First-principles data

We ran RPBE//r²SCAN+rVV10 on the etch step (*O)3Si(OCH3) + HF(g) + H2O(g) → (*O)3SiF + CH3OH(g) + H2O(g) (HF replacing OCH3, with H2O as the proton's relay) on α-cristobalite SiO2(101) with 4.9 single silanols per nm² (1.63 nm² cell) (remark: r2SCAN+rVV10 missed its lab check on barriers) and found that its activation barrier (from the adsorbed state) is 1.63 eV, its transition-state energy (relative to the separated reactants) is 0.77 eV, its reverse barrier (from the adsorbed products) is 1.53 eV and its overall barrier (largest rise from any state to a later one, desorption included) is 1.63 eV.
When the etch step *NH + HCl(g) → Cl (held as an anion, near the surface but with no covalent bond to it) + *NH-H (HCl splitting its H-Cl bond) on TiN(111), with a full layer of NH in the places of the next N (periodic surface cell, 0.93 nm² in area) is calculated with r²SCAN+rVV10 (remark: not checked against measurements; no saddle was found), the activation barrier (from the start of the path) is 0.00 eV.
We ran HSE06-D3(BJ)//r²SCAN+rVV10 on the reaction O-H* + Ru(C6H6)(chd) → O-Ru(chd)(C6H6·H)* (Ru(C6H6)(chd) = (benzene)(1,3-cyclohexadiene)ruthenium) on a-TiO<sub>2</sub> (4.1 OH/nm²) (1.46 nm² of surface per supercell) (remark: r2SCAN+rVV10 missed its lab check on barriers; a lower path may exist; one patch of a glass that a learned potential made) and found that its activation barrier (from the adsorbed state) is 1.45 eV and its transition-state energy (relative to the separated reactants) is 0.14 eV.
We ran HSE06-D3(BJ)//r²SCAN+rVV10 with a CCSD(T) cluster correction on the etch step (*Ge)2(*GeCl)GeCl + H2O(g) + H2O(g) → (*Ge)2(*GeCl)Ge(OH) + HCl(g) + H2O(g) (H2O replacing Cl, with a second H2O as the proton's relay) on dimerized Ge(100)-(2×1) with one terminal Ge-Cl bond per dimer atom (simulation box with 1.28 nm² in-plane area) (remark: r2SCAN+rVV10 missed its lab check on barriers; a higher saddle may lie on the way; a lower path may exist; the saddle may be that of another motion) and found that its activation barrier (from the adsorbed state) is 1.02 eV, its transition-state energy (relative to the separated reactants) is 0.12 eV, its reverse barrier (from an intermediate) is 0.17 eV and its overall barrier (largest rise from any state to a later one, desorption included) is 1.45 eV.
We ran rev-vdW-DF2//r²SCAN+rVV10 on the reaction Si (second layer) + Ge (top layer) → Si (top layer) + Ge (second layer) (direct exchange between the top two layers; the two bonded atoms swap places directly, with no adatom or vacancy to help) on H-terminated Ge(001)-(2×1) (slab model with a 2.56 nm² lateral cell) (remark: not checked against measurements) and found that its activation barrier is 2.52 eV and its reverse barrier is 2.66 eV.
We ran RPBE//r²SCAN+rVV10 on the reaction Si-H* + Si(nPr)Cl3 → Si-Si(nPr)Cl2* + HCl (ligand exchange on a hydrogen-ended surface) on 2×1-reconstructed Si(100) with each dimer atom terminated by one H (slab model with a 1.18 nm² lateral cell) (remark: not checked against measurements) and found that its activation barrier (from the adsorbed state) is 2.48 eV, its transition-state energy (relative to the separated reactants) is 2.72 eV, its reverse barrier (from the adsorbed products) is 1.60 eV and its overall barrier (largest rise from any state to a later one, desorption included) is 2.72 eV.
We ran RPBE//r²SCAN+rVV10 on the etch step *Ga + *OH + HF(g) → *Ga-F + H2O(g) (HF turning OH into H2O) on GaN(10-10), with one OH on each top Ga and one H on each top N (0.99 nm² cell) (remark: not checked against measurements) and found that its activation barrier (from the adsorbed state) is 0.40 eV, its transition-state energy (relative to the separated reactants) is -0.05 eV, its reverse barrier (from the adsorbed products) is 0.07 eV and its overall barrier (largest rise from any state to a later one, desorption included) is 0.40 eV.
We ran r²SCAN+rVV10 on the reaction N-MoCl4* + NH3 + NH3 → N-MoCl3(NH2)* + NH3·HCl (co-reactant's ligand exchange; following N-H* + MoCl5 → N-MoCl4* + HCl; the grafted Mo is bonded to one N of the surface; one surface proton has also moved) on β-Si3N4(0001) with 6.0 NH2 and 6.0 NH per nm² (1.50 nm² cell) (remark: this method missed its lab check on barriers; the saddle may be that of another motion) and found that its activation barrier (from the adsorbed state) is 0.97 eV, its transition-state energy (relative to the separated reactants) is -0.38 eV and its reverse barrier (from an intermediate) is 0.48 eV.
When the reaction N-H* + Ru(C6H6)(chd) → N-Ru(C6H6)(chd·H)* (Ru(C6H6)(chd) = (benzene)(1,3-cyclohexadiene)ruthenium) on NH<sub>2</sub>/NH<sub>3</sub>-terminated AlN(0001), with NH<sub>2</sub> on 3/4 and NH<sub>3</sub> on 1/4 of the topmost Al atoms (1.00 nm² of surface per supercell) is calculated with ωB97M-V//r²SCAN+rVV10 (remark: r2SCAN+rVV10 missed its lab check on barriers; a lower path may exist; the polar slab has an unscreened field), the activation barrier (from the adsorbed state) is 2.68 eV and the transition-state energy (relative to the separated reactants) is 1.94 eV.
When the etch step *ReF2 + *F → ReF3(g) (the Re is an adatom, and takes F from the terrace) on Re(0001) bearing 3.8 terrace F per nm² (periodic surface cell, 1.05 nm² in area) is calculated with rev-vdW-DF2//r²SCAN+rVV10 (remark: not checked against measurements), the activation barrier is 0.56 eV.
We ran rev-vdW-DF2//r²SCAN+rVV10 on the reaction N-H* + PH3 → N-PH2* + H2 on amorphous Si<sub>2</sub>N<sub>2</sub>O surface model with NH<sub>2</sub>, OH and NH groups at respective areal densities of 1.7, 3.4 and 3.4 nm⁻² (1.18 nm² of surface per supercell) (remark: r2SCAN+rVV10 missed its lab check on barriers; its edge-sharing tetrahedra may be unusually reactive; one patch of a glass that a learned potential made; the slab has a lower form) and found that its activation barrier (from the adsorbed state) is 2.21 eV and its transition-state energy (relative to the separated reactants) is 1.90 eV.
We ran rev-vdW-DF2//r²SCAN+rVV10 on the reaction O-H* + SiHCl3 → O-SiHCl2* + HCl on amorphous Al2O3 with 7.2 OH per nm² (1.11 nm² cell) (remark: r2SCAN+rVV10 missed its lab check on barriers; includes a surface proton's move; one patch of a glass that a learned potential made; other bonds change too; the slab has a lower form) and found that its activation barrier (from the adsorbed state) is 0.17 eV.
When the etch step (*C)2SiH2 + H(g) → (*C)SiH3 + *C• (H• breaking the Si-C back bond, from the Si side; once the site has reacted with 1 H2) on 4H-SiC(0001), with one H on each top Si atom (0.98 nm² cell) is calculated with RPBE//r²SCAN+rVV10 (remark: r2SCAN+rVV10 missed its lab check on barriers; a lower path may exist; on the hexagonally stacked one of this polytype's two terraces; semilocal DFT tends to lower or remove radicals' barriers), the activation barrier (from the adsorbed state) is 0.16 eV, the transition-state energy (relative to the separated reactants) is 0.24 eV and the overall barrier (largest rise from any state to a later one) is 0.24 eV.
We ran optB88-vdW//r²SCAN+rVV10 on the reaction Ru(PhEt)(Et-chd·H)* + H2 → Ru(Et-chd·H)(H2)* + PhEt on Cu2O(100) with 5.6 bridging OH per nm² (a model of copper's native oxide), carrying the product of O-H* + Ru(PhEt)(Et-chd) → O-Ru(PhEt)(Et-chd·H)* (1.43 nm² of surface per supercell) (remark: not checked against measurements; a lower path may exist; from a constrained structure, not a true saddle) and found that its activation barrier (from the adsorbed state) is 0.78 eV and its transition-state energy (relative to the separated reactants) is 0.65 eV.
We ran r²SCAN+rVV10 on the etch step HCl(g) → Cl (on 3 Nb) + H (on 3 Nb) (HCl breaking its H-Cl bond) on (110)-oriented niobium with a clean surface (periodic surface cell, 1.23 nm² in area) (remark: not checked against measurements; no saddle was found) and found that its activation barrier (from the start of the path) is 0.00 eV.
We ran ωB97M-V//r²SCAN+rVV10 on the reaction C4H4N* + H* → pyrrole at a full inhibitor layer of pyrrole (bound by pyrrole + OH* → C4H4N* + H2O; 3.3 per nm²) on a-HfO<sub>2</sub> (6.7 OH/nm²) (1.19 nm² of surface per supercell) (remark: r2SCAN+rVV10 missed its lab check on layers' densities and losses; one patch of a glass that a learned potential made) and found that its activation barrier is 0.72 eV, its reaction energy (to the adsorbed products) is 0.36 eV, its reaction energy (to the separated products) is 1.14 eV and its desorption energy of the gaseous product is 0.78 eV.